[DFT (PBE)] ordered W0.8Mo0.2N (Amm2, orthorhombic), under uniaxial strain of +1% in the [010] direction: first-shell Mo bond distance (max.) = 2.236 angstrom, mean lateral strain ε_lat = -0.230 %
[DFT (PBE)] AuCa6Ga (C2/m, monoclinic): calculated density = 3.165 g/cm3, average nearest-neighbor distance = 3.121 angstrom, a = 12.78 angstrom, unit-cell parameter b = 5.627 angstrom, unit-cell parameter c = 7.766 angstrom, lattice parameter β (conventional cell) = 107.7 °
[GLLB-SC] Ge2Sc2Te5 (P-3m1, trigonal): calculated direct band gap = 1.207 eV
[r2SCAN meta-GGA] HfN3NbZr (I4mm, tetragonal), (110) in-plane biaxial strain of +2%: average volume per atom = 11.9 A^3/atom
[Tersoff (force field)] ordered Si0.5Ge0.5 (P6_3mc, hexagonal), (0001) in-plane biaxial strain of -4.5%: lowest zone-center optical phonon frequency (negative if imaginary) = 79.92 cm-1
[PET-OMat-S+D3(BJ) (machine-learned potential)] ordered AlTe0.25Se0.25S0.5 (P3m1, trigonal) (remark: without LO-TO splitting): ω_max(Γ) = 464 cm-1
[DFT (PBE)] As3GaIn2 (Cm, monoclinic), Cm ordering: calculated density = 5.247 g/cm3, average nearest-neighbor distance = 2.568 angstrom, a = 7.401 angstrom, unit-cell parameter b = 12.82 angstrom, unit-cell parameter c = 7.412 angstrom, lattice parameter β (conventional cell) = 109.4 °
[DFT-LDA] Co2Si2Zr (I4/mmm, tetragonal), (001) in-plane biaxial strain of +3% (remark: doubtful: it includes the strain energy of another functional's geometry): strain energy per atom = 32.03 meV/atom
[r2SCAN meta-GGA] Al8MoTi3 (Amm2, orthorhombic), under uniaxial strain of +0.75% in the [100] direction: mean density of states in a window of roughly ±0.4 eV centred on EF = 0.496 states/eV per atom, strain energy per atom = 0.426 meV/atom, uniaxial stress (tension positive) = 1.283 GPa
[LDA+SOC] C2HfMo2Si (P3m1, trigonal): mean density of states in a window of roughly ±0.2 eV centred on EF = 0.777 states/eV per atom
[DFT-LDA] C4Mo3Si2Ti3 (P3m1, trigonal) (remark: doubtful: it includes the strain energy of another functional's geometry): E_f = -0.55 eV atom⁻¹
[DFT (PBEsol)] L12 HfIr3: mean density of states in a window of roughly ±0.2 eV centred on EF = 0.676 states/eV per atom, mean Fermi velocity ⟨vF⟩ = 5.086 10⁵ m/s